First-principles data

Q: What does r²SCAN give for GdOCl in No. 129 (remark: without LO-TO splitting)?
A: The highest phonon wavenumber at q = 0 (without LO–TO splitting) is 566 cm⁻¹.

Q: What does optB88-vdW give for TaNbSi2C4 in P3m1 (-4.5% biaxial strain in the (10-10) plane, other dimensions held) (remark: doubtful)?
A: The N(E) within ~0.2 eV of E_F is 0.333 states/eV per atom.

Task: estimate the r²SCAN result for AlN in No. 225 (+0.5% biaxial strain in the (001) plane).
Answer: mass per unit volume 4.122 g/cm³, mean nearest-neighbour distance 2.009 angstrom, smallest first-neighbour distance of nitrogen 2.009 angstrom, longest N bond length in the first coordination shell 2.027 angstrom and lattice strain perpendicular to the (001) planes -0.372 %
Measurements on unstrained AlN (P63mc) find a density of 3.3 g/cm³ (ceramic, AlN > 97%).

Task: estimate the r²SCAN result for Pb6SiO8 in F-43m.
Answer: formation energy -1.64 eV/atom

Q: What does HSE06 give for Mg2Pd2Al in No. 71 (+0.5% uniaxial strain along [001]) (remark: without LO-TO splitting)?
A: The highest phonon wavenumber at q = 0 (without LO–TO splitting) is 373 cm⁻¹.

Q: What does HSE06 give for BaAgP in No. 187?
A: The calculated min. direct gap is 1.377 eV.

Task: estimate the HSE06 result for Ta2Mn in No. 139.
Answer: single-crystal elastic constant C13 149.1 GPa, single-crystal elastic constant C33 405.6 GPa, single-crystal elastic constant C44 133.4 GPa, Poisson's ratio (Voigt–Reuss–Hill average) 0.261, longitudinal acoustic velocity (polycrystalline average) 5.290 km s⁻¹ and transverse acoustic velocity v_T in polycrystalline form 3.010 km s⁻¹

Task: estimate the r²SCAN result for Mn4GaC in No. 97 (remark: not the ground state; doubtful).
Answer: mean atomic volume 10.1 A^3/atom

Task: estimate the WC result for HfZrAg in No. 107.
Answer: N(E) within ~0.2 eV of E_F 0.522 states/eV per atom and Fermi velocity averaged over the Fermi surface 4.288 10⁵ m/s

Q: What does r2SCAN+D3(BJ) give for TiReSn2S8 in No. 12?
A: The mean atomic volume is 21.6 A^3/atom.

Task: estimate the OFR2 result for MgPb4Se2Te3 in No. 160.
Answer: mean atomic volume 39.1 A^3/atom

Q: What does PET-OMat-S (machine-learned potential) give for Ti4Pt3NiGe4 in No. 160?
A: The mean atomic volume is 17.3 A^3/atom.

Q: What does LDA give for Sc6B2InSn in No. 225?
A: The bulk elastic modulus is 91 GPa.

Q: What does BLYP give for LaAuCo2 in No. 160 (remark: doubtful: it includes the strain energy of another functional's geometry)?
A: The formation energy is -0.22 eV/atom.

Q: What does r²SCAN give for ordered Sn0.4Si0.1Ge0.5 in No. 44 (remark: without LO-TO splitting)?
A: The highest phonon wavenumber at q = 0 (without LO–TO splitting) is 357 cm⁻¹.

Task: estimate the optB88-vdW result for Lu6NbO12 in No. 148.
Answer: N(E) within ~0.4 eV of E_F 0.515 states/eV per atom

Task: estimate the HSE06+D3 result for GeIBr2 in No. 12 (at 2 GPa).
Answer: mean atomic volume 33.6 A^3/atom

Task: estimate the HSE06 result for Ti3In in No. 139 (+1% uniaxial strain along [001]).
Answer: softest optical mode frequency at q = 0 (negative if unstable) 39.39 cm⁻¹

Task: estimate the r²SCAN result for RbSbTe2 in R3m (on the lattice of KSbTe2).
Answer: mean nearest-neighbour distance 3.204 angstrom and mean distance between the rubidium site and the 6 closest atoms 3.583 angstrom

Q: What does r2SCAN+SOC give for Sc4As3S in No. 65?
A: The mean atomic volume is 19.8 A^3/atom.

Task: estimate the HSE06 result for ordered Sn0.25Si0.125Ge0.625 in No. 8 (+3% biaxial strain in the (001) plane).
Answer: mean atomic volume 26.3 A^3/atom

Q: What does SCAN give for Ga2Al2PSb2As in No. 5 (remark: doubtful: it includes the strain energy of another functional's geometry)?
A: The formation energy is -0.34 eV/atom.

Task: estimate the HISS result for AgAlSiSe4 in No. 82 (+2% uniaxial strain along [001], other dimensions held).
Answer: calculated min. direct gap 3.634 eV

Task: estimate the PET-OMAD-S (machine-learned potential) result for HfFeGa5 in P4/mmm (-1.2% uniaxial strain along [100]) (remark: without LO-TO splitting).
Answer: highest phonon wavenumber at q = 0 (without LO–TO splitting) 305 cm⁻¹